When a Pca2_1 Hf0.5Zr0.5O2 (100) slab in vacuum (6 cation layers) (polar axis c, Hf and Zr in alternate planes, 1×2 cell, bare, doped with 1 Ce for Hf per 51 Å² cell, dopants in the second cation layer at the face with the lower vacuum level before doping) is calculated with one-shot HSE06 on r2SCAN+rVV10 orbitals and geometries (remark: the same calculation in r2SCAN+rVV10 missed its lab check), the Ce segregation energy relative to the film center, negative when favorable is -0.054 eV per Ce.